{"compound": "gas-phase ion-pair formation e⁻ + Cu(OtBu) → Cu⁻ + OtBu⁺ (rearranged) + e⁻", "method": "PBE0-D3(BJ)//ωB97X-D3(BJ)", "remark": "not checked against measurements", "thermochemical threshold at 0 K [eV]": 7.23}
{"compound": "gas-phase dissociative ionization e⁻ + MoF5(NHtBu) → MoF5 + NHtBu⁺ (rearranged) + 2 e⁻", "method": "B2GP-PLYP-D3(BJ)//ωB97X-D3(BJ)", "remark": "not checked against measurements", "thermochemical threshold at 0 K [eV]": 7.40}
{"compound": "gas-phase dissociative electron attachment e⁻ + WO(OMe)2 → WO(OMe)⁻ + OCH3", "method": "PBE0-D3(BJ)//ωB97X-D3(BJ)", "remark": "not checked against measurements; a ground state's spin is unsure", "thermochemical threshold at 0 K [eV]": 3.41}
{"compound": "the gas-phase dissociative ionization e⁻ + Co(OH) → Co⁺ + OH + 2 e⁻", "method": "PBE0-D3(BJ)//ωB97X-D3(BJ)", "remark": "not checked against measurements", "thermochemical threshold at 0 K [eV]": 11.07}
{"compound": "gas-phase dissociative ionization e⁻ + InMe2(AsH3) → InMe(AsH3) + CH3⁺ + 2 e⁻", "method": "r2SCAN-D4//ωB97X-D3(BJ)", "remark": "not checked against measurements", "thermochemical threshold at 0 K [eV]": 11.29}
{"compound": "gas-phase dissociative electron attachment e⁻ + Mg(OH)(OtBu) → Mg(OtBu) + OH⁻", "method": "B2GP-PLYP-D3(BJ)//ωB97X-D3(BJ)", "remark": "not checked against measurements", "thermochemical threshold at 0 K [eV]": 2.85}
{"compound": "the gas-phase dissociative electron attachment e⁻ + WO2(OH) → WO2 + OH⁻", "method": "CCSD(T)//ωB97X-D3(BJ)", "remark": "not checked against measurements", "thermochemical threshold at 0 K [eV]": 3.44}
{"compound": "gas-phase dissociative ionization e⁻ + SiEtCl → SiEt + Cl⁺ + 2 e⁻", "method": "CCSD(T)//ωB97X-D3(BJ)", "remark": "not checked against measurements", "thermochemical threshold at 0 K [eV]": 17.41}